Computed values

We ran MACE-MPA-0 (machine-learned potential) on Co₂Cu₅ [I4/mmm] and found that its frequency of the lowest Γ-point optical mode (negative values denote imaginary frequencies) is 75.68 cm-1.

When YFe2GeP [I4mm] is calculated with r2SCAN meta-GGA, the frequency of the lowest Γ-point optical mode (negative values denote imaginary frequencies) is 160.9 cm-1.

When Rb₂YScS₄ [P3̄m1] is calculated with DFT (PBEsol), the frequency of the lowest Γ-point optical mode (negative values denote imaginary frequencies) is 53.24 cm-1.

We ran MACE-MPA-0 (machine-learned potential) on Ga₅PAs₂Sb₂ [Cm] and found that its frequency of the lowest Γ-point optical mode (negative values denote imaginary frequencies) is 50.07 cm-1.

When Rb₂NaP [P6₃/mmc] is calculated with PET-OMAD-S (machine-learned potential), the frequency of the lowest Γ-point optical mode (negative values denote imaginary frequencies) is 52.97 cm-1.

When CsTlO₂ [R3̄m] is calculated with DFT (PBEsol), the frequency of the lowest Γ-point optical mode (negative values denote imaginary frequencies) is 52.19 cm-1.

When Ca₃Mg₂In₂ [Immm] is calculated with BLYP, the frequency of the lowest Γ-point optical mode (negative values denote imaginary frequencies) is 38.40 cm-1.

When Sc₃Cu₃SiGe₂ [P6̄2m] is calculated with PET-OMAD-S (machine-learned potential), the frequency of the lowest Γ-point optical mode (negative values denote imaginary frequencies) is 112.0 cm-1.

When Zr₃Ti₃SiAs₂ [P6̄2m] is calculated with MACE-MPA-0 (machine-learned potential), the frequency of the lowest Γ-point optical mode (negative values denote imaginary frequencies) is 122.5 cm-1.

We ran DFT (PBEsol) on Mg5Rh6Bi [Cmmm] and found that its frequency of the lowest Γ-point optical mode (negative values denote imaginary frequencies) is 85.33 cm-1.

When LaZrTe₃ [C2/m] is calculated with DFT (PBEsol), the frequency of the lowest Γ-point optical mode (negative values denote imaginary frequencies) is 62.91 cm-1.

When Ag₂InBS₄ [I4̄] is calculated with SevenNet-l3i5 (machine-learned potential), the frequency of the lowest Γ-point optical mode (negative values denote imaginary frequencies) is 29.92 cm-1.

We ran PET-OMat-S (machine-learned potential) on NiHfAs₂ [P4/nmm] and found that its frequency of the lowest Γ-point optical mode (negative values denote imaginary frequencies) is 58.42 cm-1.

We ran DFT (PBEsol) on Fr₂Zn₂Te₃ [C2/m] and found that its frequency of the lowest Γ-point optical mode (negative values denote imaginary frequencies) is -28.98 cm-1.

When La₃GeN [P4/mbm] is calculated with PET-OMat-S (machine-learned potential), the frequency of the lowest Γ-point optical mode (negative values denote imaginary frequencies) is 46.38 cm-1.

When GaAlSe₃ [R3c] is calculated with SevenNet-0 (machine-learned potential), the frequency of the lowest Γ-point optical mode (negative values denote imaginary frequencies) is 27.87 cm-1.

We ran SevenNet-0 (machine-learned potential) on Ru2CoAl3 [P4/nmm] and found that its frequency of the lowest Γ-point optical mode (negative values denote imaginary frequencies) is 53.27 cm-1.

When Cd₃HgS₂Se₂ [R3m] is calculated with PET-MAD-S 1.6+D3(BJ) (machine-learned potential), the frequency of the lowest Γ-point optical mode (negative values denote imaginary frequencies) is 20.08 cm-1.

We ran DFT (PBEsol) on BaAuSn [P6₃/mmc] and found that its frequency of the lowest Γ-point optical mode (negative values denote imaginary frequencies) is 40.01 cm-1.

We ran PET-OMat-S (machine-learned potential) on CaNi₃Sb₂ [C2/m] and found that its frequency of the lowest Γ-point optical mode (negative values denote imaginary frequencies) is 46.51 cm-1.

When Li₂PdI₆ [P3̄1m] is calculated with rev-vdW-DF2, the frequency of the lowest Γ-point optical mode (negative values denote imaginary frequencies) is 40.57 cm-1.

When Pt₃Te₂ [R32] is calculated with DFT (PBEsol), the frequency of the lowest Γ-point optical mode (negative values denote imaginary frequencies) is 100.0 cm-1.

When Ag₂Cu₅ [I4/mmm] is calculated with EAM (force field), the frequency of the lowest Γ-point optical mode (negative values denote imaginary frequencies) is 66.58 cm-1.

When Hf₃TiPd₂ [P4mm] is calculated with MACE-MPA-0 (machine-learned potential), the frequency of the lowest Γ-point optical mode (negative values denote imaginary frequencies) is 61.01 cm-1.

When BaMgAsH [P3m1] is calculated with DFT (PBEsol), the frequency of the lowest Γ-point optical mode (negative values denote imaginary frequencies) is 95.24 cm-1.

We ran DFT (PBEsol) on Pb₂CdSe₂Te [Immm] and found that its frequency of the lowest Γ-point optical mode (negative values denote imaginary frequencies) is 35.89 cm-1.

When Mn2IrN [P-6m2] is calculated with MACE-MPA-0 (machine-learned potential), the frequency of the lowest Γ-point optical mode (negative values denote imaginary frequencies) is 125.6 cm-1.

When ScRh4 [I4/m] is calculated with PET-MAD-S 1.6 (machine-learned potential), the frequency of the lowest Γ-point optical mode (negative values denote imaginary frequencies) is 142.9 cm-1.

We ran rigid-ion Morse (force field) on strontium zinc oxide [P3₁21] and found that its frequency of the lowest Γ-point optical mode (negative values denote imaginary frequencies) is 50.94 cm-1.

When Co2PtNi2 [I4/mmm] is calculated with EAM (force field), the frequency of the lowest Γ-point optical mode (negative values denote imaginary frequencies) is 87.69 cm-1.

When Sr2CoTcO6 [I4/m] is calculated with DFT (PBEsol) (remark: not the ground state), the frequency of the lowest Γ-point optical mode (negative values denote imaginary frequencies) is 17.45 cm-1.

When Ta₄Pt [I4/m] is calculated with DFT (PBEsol), the frequency of the lowest Γ-point optical mode (negative values denote imaginary frequencies) is 100.7 cm-1.